Simulation summary

When MgCdSnGeO6 (R3, No. 146) is calculated with DFT-r2SCAN (remark: doubtful: it includes the strain energy of another functional's geometry), the energy of mixing from Cd2SnGeO6 and Mg2SnGeO6 in the R3 structure is 14.37 meV/atom.